Simulation summary

We ran PBEsol on rescaled r²SCAN geometries on cleavage through a sheet of O on Si sites in the (111) plane of CoSi2 (Fm-3m) (fluorite-type structure, 2.05 O per nm² or 1 per 4 primitive cells of the plane, neutral cell, cut between atomic planes 1.53 Å apart, with Si outermost on both sides) (remark: not checked against measurements; may be of another magnetic state) and found that its change in work of separation per O solute atom vs. the undoped crystal, without surface relaxation is -1.54 eV, its maximum traction under rigid separation (estimated at the r2SCAN peak-traction opening) is 25.2 GPa and its peak traction change Δσ_max/σ_max,0 relative to the pure crystal (estimated at the r²SCAN peak opening) is -13.7 %.